Simulation summary

Compound; Symmetry; System; Theory; Remark; Maximum atom-resolved spin moment [Bohr magnetons]
orthorhombic TaLaO4; -; C-on-O substitution (site 3 of 4), on 1 of 16 sublattice sites; GGA-PBEsol; doubtful; 1.005
CoUSr2O6; Fm-3m; -; r²SCAN; -; 2.540
NiInO3(11-20) surface; R3c; 7.8 Å thick; r2SCAN+rVV10; -; 1.056
ordered VCl1.5Br1.5; P-62m; -; HSE06+D3(BJ); -; 1.913